DFT results

When TiSe2 (titanium diselenide) (R3m, rhombohedral) (element: Mg) is calculated with r2SCAN+rVV10, the avg. E_bind per interstitial Mg atom is 1.46 eV, the mean magnesium intercalation potential is 0.73 V, the ΔV/V_0 on Mg insertion is 6.5 %, the number of Mg atoms inserted per formula unit is 0.33 and the decomposition energy after filling with magnesium (negative if stable) is 102 meV atom⁻¹.